Simulation summary

1. ordered Mg₀.₇₅Cd₀.₂₅S (P4̄m2): r²SCAN+rVV10 formation energy from the elements -1.43 eV atom⁻¹
2. Er2Pd3Al9 (Cmcm): r2SCAN meta-GGA formation energy from the elements -0.72 eV atom⁻¹
3. Ti2N2F (I4/mmm): r2SCAN meta-GGA formation energy from the elements -2.33 eV atom⁻¹
4. La₂AgSe (Cmcm): r2SCAN meta-GGA formation energy from the elements -1.23 eV atom⁻¹
5. Ti₆ZnSb (P6̄m2): GGA-PBEsol formation energy from the elements -0.27 eV atom⁻¹
6. LaAl₁₂ (I4/mmm): r2SCAN meta-GGA formation energy from the elements -0.13 eV atom⁻¹
7. V18Cr18Al18C17 (P-3m1), no spin: r2SCAN meta-GGA formation energy from the elements -0.31 eV atom⁻¹
8. Zr₂TiC₃ (P3̄m1): r2SCAN meta-GGA formation energy from the elements -0.94 eV atom⁻¹
9. ScZn₂ (P6₃/mmc): r2SCAN meta-GGA formation energy from the elements -0.39 eV atom⁻¹
10. Ca₆MnO₇(OH) (I4mm): r2SCAN meta-GGA formation energy from the elements -2.85 eV atom⁻¹
11. Cu₃SiS₄ (I4̄2m): r2SCAN meta-GGA formation energy from the elements -0.54 eV atom⁻¹
12. Y3InO (Pm-3m): r²SCAN+rVV10 formation energy from the elements -1.61 eV atom⁻¹
13. SrMnSbF (P4/nmm): r²SCAN+rVV10 formation energy from the elements -2.07 eV atom⁻¹
14. HfZrN2 (R-3m): DFT-LDA formation energy from the elements -2.13 eV atom⁻¹
15. La₂Pt₆Sn (R3̄m), spin-restricted: r2SCAN meta-GGA formation energy from the elements -0.93 eV atom⁻¹
16. Zn₂Ni₃SnO₈ (C2/m): r2SCAN meta-GGA formation energy from the elements -1.43 eV atom⁻¹